{"compound": "Sr9P5N", "space_group": "Cm", "method": "DFT (LDA)", "remark": "doubtful: it includes the strain energy of another functional's geometry", "ΔH_mix relative to Sr₃N₂ (C2/m) and Sr₃P₂ (C2/m) [meV/atom]": 44.22}